First-principles data

When Al on Si's site next to C on Si's site in 3C-SiC (F-43m) (in its lowest form at each charge) is calculated with HSE06 (remark: not checked against measurements), the relaxation volume ΔV_rel of the 0 charge state is -6.2 Å^3, the minimum dE_f/dε over defect orientations for biaxial tensile strain in the (001) plane, charge state 0 is 81 meV/%, the maximum dE_f/dε over defect orientations for biaxial tensile strain in the (001) plane, charge state 0 is 139 meV/%, the minimum ∂E_form/∂ε over orientations, uniaxial tension along [110] with lateral relaxation, charge state 0 is 38 meV/% and the maximum ∂E_form/∂ε over orientations, uniaxial tension along [110] with lateral relaxation, charge state 0 is 90 meV/%.
When the boron-gallium pair (B_Ga–Ga_As) in zinc-blende GaAs (lowest-energy structure taken separately for each charge) is calculated with HSE06 (remark: the spin is unsure), the relaxation volume ΔV_rel of the 0 charge state is -12.9 Å^3, the minimum dE_f/dε over defect orientations for biaxial tensile strain in the (001) plane, charge state 0 is 29 meV/%, the maximum dE_f/dε over defect orientations for biaxial tensile strain in the (001) plane, charge state 0 is 86 meV/%, the minimum ∂E_form/∂ε over orientations, uniaxial tension along [110] with lateral relaxation, charge state 0 is 12 meV/% and the maximum ∂E_form/∂ε over orientations, uniaxial tension along [110] with lateral relaxation, charge state 0 is 70 meV/%.
We ran r²SCAN on the carbon-lanthanum pair (C_O–La_Hf) in monoclinic HfO2 (lowest-energy structure taken separately for each charge) (remark: not checked against measurements) and found that its relaxation volume ΔV_rel of the 0 charge state is 18.3 Å^3.
We ran DD-r²SCAN on the nitrogen-nitrogen pair (N_O–N_O) in monoclinic ZrO2 (lowest-energy structure taken separately for each charge) (remark: not checked against measurements) and found that its defect relaxation volume in charge state +4 at EF = E_VBM is 6.1 Å^3, its V_rel (q = +4, EF = CBM) is 7.3 Å^3, its strain derivative of the defect formation energy, dE_f/dε, for biaxial tension in the (001) plane, q = +4, EF at the VBM is -66 meV/% and its dE^f/dε under [100] uniaxial tension, charge state +4, EF = EV is 79 meV/%.
When the beryllium-hafnium pair (Be_Al–Hf_Al) in wurtzite AlN (P6_3mc) (lowest-energy structure taken separately for each charge) is calculated with r²SCAN (remark: not checked against measurements), the defect relaxation volume in charge state +1 at EF = E_VBM is 6.1 Å^3, the V_rel (q = +1, EF = CBM) is 12.8 Å^3, the strain derivative of the defect formation energy, dE_f/dε, for biaxial tension in the (001) plane, q = +1, EF at the VBM is -36 meV/%, the strain derivative of the defect formation energy for uniaxial stress along [100] (tensile strain positive), charge state +1, EF at the VBM, minimum over defect orientations is -15 meV/% and the max. dE_f/dε over orientations (uniaxial stress ∥ [100], tensile ε > 0, q = +1, EF = E_VBM) is -11 meV/%.